Compound, Case, Theory, Remark, "Core-level O 1s binding energy (from the vacuum level of the adsorbate-free surface, calibrated to one measured line) [eV]", Core-level O 1s binding-energy shift (relative to the substrate's own line) [eV]
bare m-HfO₂(1̄11) surface, "surface O atom (bonded to 3 Hf, and to Hf of the adsorbate; 0.4 Å below the adsorbate-free surface's top heavy atom) beside intact adsorbed HfCp(NMe2)3, coverage 0.76 per nm²", PBEsol ΔSCF on r2SCAN+rVV10 geometries, "its lab check passed, but had no case like this", 535.34, -0.31
"SiO₂(101) (α-cristobalite, single SiOH: 4.9 nm⁻²)", "surface O atom (bonded to Si, and to Al of the adsorbate; 0.4 Å below the adsorbate-free surface's top heavy atom) beside the adsorbed product of the step Al-O-H* + Hf(NMe2)4 → Al-O-Hf(NMe2)3* + HNMe2 (earlier: AlMe3 monomer binds at O-H and loses Me as CH4, then H2O replaces the grafted group's Me with OH, releasing CH4 (twice)), coverage 0.61 per nm²", HSE06 ΔSCF on r2SCAN+rVV10 geometries, "its lab check passed, but had no case like this; the product may have lower forms", 536.86, -1.09
hydroxylated α-Al₂O₃(0001) (15.3 bridging OH/nm²), "O atom (in C2H6AlO3; bonded to O and Al; accepting an H bond from O) of the adsorbed product of the step O-AlMe2* + O3 → O-AlMe(OOOMe)* (earlier: AlMe3 monomer binds at O-H and loses Me as CH4), coverage 0.73 per nm²", PBEsol ΔSCF on r2SCAN+rVV10 geometries, "its lab check passed, but had no case like this; the product may have lower forms", 535.99, 1.65